{"formula": "AlGa3N4", "sg": "No. 215", "xc": "LDA (VWN)", "remark": "doubtful: it includes the strain energy of another functional's geometry", "enthalpy of mixing ΔH_mix from the F-43m end members AlN and GaN [meV per atom]": 0.835}